Simulation summary

Crystal	Symmetry	Case	Functional	Remark	Result
Ba11Sb4Te5	Cc	-	r2SCAN+rVV10	-	B_0 29 GPa
Ba24HgZr5O36	P-3, No. 147	-	r2SCAN0	-	largest atom-resolved magnetic moment 0.34 Bohr magnetons; magnetisation μ_0M 0.02 T
marcasite-type RuP2	Pnnm	-	DFT-r2SCAN	-	formation enthalpy -0.69 eV/atom
Pr2Si2S7	P-1, No. 2	-	DFT-r2SCAN	-	ρ 3.74 g/cm^3
TaPt9Pb2(0001) surface	P-3m1, No. 164	-	the study of adsorption in HSE06+D4 (starting from r2SCAN's structures)	-	energy of adsorption of hydrogen from D4-corrected HSE06 -0.55 eV; energy of adsorption of sulfur from D4-corrected HSE06 -1.37 eV; HSE06-D4 adsorption energy of H relative to that of S 0.83 eV
Ni16Pt15AuGe7Si24B	P1	-	DFT-r2SCAN	-	modulus of rigidity (G) 79 GPa; Young's modulus 206 GPa
Ti2GeO6	P42/mnm	-	DFT-r2SCAN	-	total magnetic moment per atom 0.00 μB per atom
monoclinic thallium gallium disulfide	C2/c, No. 15	-	r2SCAN+rVV10	-	B_0 40 GPa
Hf2TiO6	P-1, No. 2	-	DFT-r2SCAN	-	total magnetic moment per atom 0.00 μB per atom
NiPt2Te3	C2/m, No. 12	-	DFT-r2SCAN	-	B_0 40 GPa
GeSeS	C2/c, No. 15	-	DFT-r2SCAN	-	clamped-ion permittivity ε_∞ computed with the r2SCAN functional 5.52
Fe3Co2As4	Cm, No. 8	-	DFT-r2SCAN	-	total magnetic moment per atom 1.10 μB per atom
Pd5AuSn2	P4/mmm	(112) surface, slab: large	RPBE	-	adsorption energy of atomic hydrogen at the GGA-RPBE level -0.41 eV; adsorption energy of atomic sulfur at the GGA-RPBE level -0.48 eV; RPBE adsorption energy difference E_ads(H) − E_ads(S) 0.07 eV
ordered In0.5Ga1.5S3(101) surface	Pc, No. 7	-	r2SCAN+rVV10	may be polar	γ_surf 0.62 J m-2
Li7Hf14N18	P-31m, No. 162	-	DFT-r2SCAN	-	atomic volume 10.8 A^3/atom
Ba6Mg19In4	P1, No. 1	-	DFT-r2SCAN	-	largest atom-resolved magnetic moment 0.03 Bohr magnetons; magnetisation μ_0M 0.01 T; absolute spin polarisation at the Fermi level 1 %